First-principles data

compound & symmetry & case & theory & remark & result & experiment \\
\hline
Cd$_2$AsI & - & free-standing 2D crystal & rSCAN & doubtful & E$_{vac}$ − E$_{VBM}$ 4.4 eV & - \\
rock-salt NbC & Fm-3m & - & DFT-LDA & without LO-TO splitting & highest phonon wavenumber at q = 0 (without LO–TO splitting) 555 cm-1 & zone-centre TO phonon = 17 THz (zone-centre optical mode, TO and LO not distinguished) \\